- aqueous-phase reaction of NH2O⁻ with the hydrogen-terminated Si10 cage that cleaves the SiHF-Si bond at an edge site representing the (100) surface, 3 additional explicit water molecules, 1 M etchant, associative mechanism: PBE0-D3(BJ)/SMD//B3LYP-D4 (remark: this method missed its lab check) free energy of the H-transfer transition state TS4 relative to the isolated reactants at 25 °C -3.2 kJ mol⁻¹, G(product complex) − G(separated reactants) at 25 °C -86.6 kJ mol⁻¹
- aqueous VO(OH)2-OVO(OH)2 + HF2⁻ reaction (V–O cleavage, V2O5 cluster model), 3 additional explicit water molecules, 1 M etchant, pathway in which the metal first binds the incoming group: LC-ωPBE-D3(BJ)/SMD//B3LYP-D4 (remark: this method missed its lab check; includes the metal's uptake of water; the metal may hold too few waters; forms with a further bridge, which can be much lower, were left out) Gibbs free energy of the fourth transition state (V-O bond cleavage) relative to the separated reactants at 25 °C 16.0 kJ mol⁻¹, G(product complex) − G(separated reactants) at 25 °C -4.4 kJ mol⁻¹
- NH3-assisted hydrolysis of the Si–N bond in the silicon nitride cluster model Si(NH2)F2-N(SiH3)2 in aqueous solution, 3 additional explicit water molecules, 1 M etchant, associative mechanism: PBE0-D3(BJ)/SMD//B3LYP-D4 (remark: this method missed its lab check) ΔG(TS4) vs. separated reactants (Si-O formation, 25 °C) 8.7 kJ mol⁻¹, G(INT4, adduct) − G(separated reactants) at 25 °C -15.7 kJ mol⁻¹, G(fifth intermediate, adduct) − G(separated reactants) at 25 °C -28.7 kJ mol⁻¹, ΔG of the sixth saddle point relative to separated reactants, transfer of H, 25 °C -5.9 kJ mol⁻¹, free-energy change for forming the sixth intermediate (adduct) from the separated reactants at 25 °C -10.8 kJ mol⁻¹, free energy of the seventh TS referenced to infinitely separated reactants (Si–N breaks) at 25 °C -2.9 kJ mol⁻¹
- Si-N cleavage reaction in the SiN_x wet etch by aqueous H3PO4 (model cluster SiF3-NHSiH3), 4 additional explicit water molecules, 1 M etchant, associative mechanism: ωB97M-V/SMD//B3LYP-D4 (remark: this method missed its lab check; in ωB97M-V/SMD it lies below a neighboring minimum, so is no barrier from that side) free energy of the H-transfer transition state TS4 relative to the isolated reactants at 25 °C -32.3 kJ mol⁻¹
- the aqueous oxidation of the Al-P bond of AlCl2(H2O)-PH2 (a cluster model of AlP) by H2O2, 3 further explicit waters, etchant at 1 mol/L, multistep oxidation: ωB97M-V/SMD//B3LYP-D4 (remark: this method missed its lab check; probably too high, as this functional overestimates saddles with a long O-O bond; includes the metal's uptake of water; the metal may hold too few waters) Gibbs energy of the fourth transition state relative to the separated reactants (P-O forms, Al-P breaks, O-O breaks and 2 H transfers, 25 °C) 20.3 kJ/mol
- aqueous cleavage of the Si-O bond of Si(OH)2-O in the ring Si(OH)2O(SiH2O)3 (a cluster model of SiO2) by HF, 3 additional explicit water molecules, 1 M etchant, associative mechanism: LC-ωPBE-D3(BJ)/SMD//B3LYP-D4 (remark: this method missed its lab check) Gibbs free energy of the fourth transition state (Si-O bond cleavage) relative to the separated reactants at 25 °C 48.2 kJ mol⁻¹
- H3PO4-mediated Si–O bond scission in aqueous SiF3-OSn(OH)3 (a molecular model of tin silicate), 3 additional explicit water molecules, 1 M etchant, associative mechanism: ωB97M-V/C-PCM//B3LYP-D4 (remark: this method missed its lab check; in ωB97M-V/SMD it lies below a neighboring minimum, so is no barrier from that side; includes the metal's uptake of water; the metal may hold too few waters; forms with a further bridge, which can be much lower, were left out) free energy of the H-transfer transition state TS4 relative to the isolated reactants at 25 °C -41.9 kJ mol⁻¹
- the aqueous cleavage of the Ge-Ge bond of Ge(OH)F2-GeH3 (a cluster model of germanium) by HF2⁻, 3 further explicit waters, etchant at 1 mol/L, associative path: PBE0-D3(BJ)/SMD//B3LYP-D4 (remark: this method missed its lab check) ΔG(TS4) vs. separated reactants (2 H transfers, 25 °C) 123.8 kJ mol⁻¹, G(product complex) − G(separated reactants) at 25 °C 10.9 kJ mol⁻¹
- water-induced Si–O bond scission in aqueous SiF3-OSi(OH)3 (a molecular model of SiO2), associative route in pure H₂O, 6 explicit waters in addition to the reactants: ωB97M-V/SMD//B3LYP-D4 (remark: this method missed its lab check; the vibrations don't confirm a saddle) Gibbs free energy of the fourth transition state (Si-O bond cleavage) relative to the separated reactants at 25 °C 16.4 kJ mol⁻¹
- cleavage, in aqueous solution, of the Si-N bond of the cluster Si(NH2)2(OH)-NHSiH3 (representing silicon nitride) by NH2OH acting through its O atom, 3 additional explicit water molecules, 1 M etchant, associative mechanism: ωB97M-V/C-PCM//B3LYP-D4 (remark: this method missed its lab check; no saddle was found, so a constrained structure stands in for it) G(TS4) − G(separated reactants) for Si–N cleavage with H transfer at 25 °C 63.4 kJ mol⁻¹
- NH3-assisted hydrolysis of the Si–N bond in the silicon nitride cluster model Si(NH2)F2-NHSiH3 in aqueous solution, 3 additional explicit water molecules, 1 M etchant, associative mechanism: ωB97M-V/SMD//B3LYP-D4 (remark: this method missed its lab check; in ωB97M-V/SMD it lies below a neighboring minimum, so is no barrier from that side) free energy of the H-transfer transition state TS4 relative to the isolated reactants at 25 °C -3.4 kJ mol⁻¹, G(TS5) − G(separated reactants) for H transfer at 25 °C -7.7 kJ mol⁻¹
- Si–O scission in SiF3–OAl(OH)3⁻ by H3PO4 in aqueous solution (cluster model for Al-bearing silicate), 3 additional explicit water molecules, 1 M etchant, associative mechanism: r2SCAN-D4/SMD//B3LYP-D4 (remark: this method missed its lab check; includes the metal's uptake of water; the metal may hold too few waters; forms with a further bridge, which can be much lower, were left out) free energy of the H-transfer transition state TS4 relative to the isolated reactants at 25 °C -9.9 kJ mol⁻¹, G(INT4, adduct) − G(separated reactants) at 25 °C -11.3 kJ mol⁻¹, Gibbs free energy at 25 °C of the fifth transition structure (breaking Si–O bond) referenced to the infinitely separated reactants 19.9 kJ mol⁻¹, G(product complex) − G(separated reactants) at 25 °C -13.4 kJ mol⁻¹